Simulation summary

| compound | symmetry | method | mean atomic volume [Å³/atom] |
|---|---|---|---|
| PbTi₄O₉ | C2 | DFT-PBEsol | 13 |
| Sr2SnTe5 | Cm | DFT-r2SCAN | 36 |